First-principles data

formula; symmetry; functional; result
Zr₃O₄F₄; P4̄3m, No. 215; r²SCAN; "density 5.37 g/cm³; energy above competing phases 90 meV/atom; cohesive energy 6.69 eV/atom"
NaZn4As3; R-3m; r2SCAN, of the electrons alone, at long wavelengths; "refractive index 3.472; birefringence 0.654"
chalcopyrite LiInTe₂; -; r²SCAN; electronic permittivity by r2SCAN 6.39
WMo4As2Se8; Imm2; r²SCAN; formation energy -0.6 eV/atom
YBiTe₃; R3m, No. 160; r²SCAN; "highest vibration at Γ, without the longitudinal shift 180 cm⁻¹; frequency of the strongest Raman line 107 cm⁻¹; scattering efficiency of the strongest Raman line above 50 cm⁻¹ 28667.6 10⁻⁹ per cm and steradian; scattering efficiency of all the Raman lines above 50 cm⁻¹, longitudinal ones aside 93944.5 10⁻⁹ per cm and steradian; share of the strongest Raman line in the area of all above 50 cm⁻¹, longitudinal ones aside 31 %"
t-BaSnF₄; -; r2SCAN+rVV10; static dielectric constant 25
ZrIn; P4/mmm, No. 123; PBEsol; resistivity at 300 K of a square wire 8 nm wide 20.3 μΩ cm
Cs₂GeSbAs; P1̄, No. 2; r2SCAN+rVV10; volume 39 Å³/atom
Mg₃Ni₂AuH₃; Pmmm, No. 47; PBE; volume 11 Å³/atom
BaCu₂Sb₂; P4/nmm, No. 129; r2SCAN+rVV10; "density 7.26 g/cm³; energy above competing phases -15 meV/atom; cohesive energy 3.77 eV/atom; states at Fermi level 0.31 per eV per atom"
Ac₃Ir; P6̄m2, No. 187; r²SCAN; "density 9.34 g/cm³; cohesive energy 4.73 eV/atom"
ThO(CN₂); Cmcm, No. 63; r²SCAN; "density 7.32 g/cm³; cohesive energy 6.89 eV/atom"